schiavinatoite (NbBO4), temperature: 300 | DFT-HSE06 | lattice thermal conductivity along the c axis at 300 K (BTE, HSE06): 49.60 W/m·K